DFT results

bixbyite Y2O3, Y-site Hf paired with O-site N, charge 0, C1 symmetry | RPBE at r2SCAN's lattice | bond length N-Hf (at the defect) 2.044 Å
bixbyite In2O3 (Ia-3), Hf on In's site next to N on O's site, charge 0, C1 symmetry | RPBE at r2SCAN's lattice | bond length N-Hf (at the defect) 2.069 Å